Simulation summary

oxygen vacancy near the Al2O3/Al0.25Ga0.75N(0001) interface, amorphous Al2O3 on Al0.25Ga0.75N(0001) (Ga face), interface no. 1, 0.8 Å from the interface into the Al2O3 by TASK (remark: one site in one model; shallow levels aren't counted; a nearby site is lower; a lower state of another sort isn't counted; a lower structure may be missing) → stable charge with the Fermi level at the VBM of Al0.25Ga0.75N 2 e, stable charge with the Fermi level at the CBM of Al0.25Ga0.75N 0.00 e
N vacancy near the Si3N4/Al0.25Ga0.75N interface, polar faces of Al0.25Ga0.75N, 5.8-Å depth in Al0.25Ga0.75N relative to interface 2, (000-1) (N-polar) Al0.25Ga0.75N face adjoining Si3N4, bonded to 2 Al plus 2 Ga atoms by HISS (remark: one site in one model; shallow levels aren't counted) → stable charge with the Fermi level at the VBM of Al0.25Ga0.75N 3 e, stable charge with the Fermi level at the CBM of Al0.25Ga0.75N 0.00 e
a Ga dangling bond (backed by three N) with added H near the interface of SiO2 on the polar faces of Al0.25Ga0.75N, 0.5 Å into the Al0.25Ga0.75N from interface 1, the metal face, (0001), of Al0.25Ga0.75N against SiO2 by HISS (remark: one site in one model; shallow levels aren't counted; a lower structure may be missing; the passivant doesn't stay bonded at the defect; the defect moves or rebonds away from this site) → stable charge with the Fermi level at the VBM of Al0.25Ga0.75N 2 e, stable charge with the Fermi level at the CBM of Al0.25Ga0.75N 0.00 e